MgInSn4 in P21/c by r2SCAN meta-GGA -> real part of the relative permittivity at 633 nm -35, imaginary part of the dielectric function at 633 nm 24
PbNi2ScO6 in R3 by HSE06 hybrid DFT -> maximum absolute local magnetic moment on Ni (atomic-sphere integration) 1.47 μ_B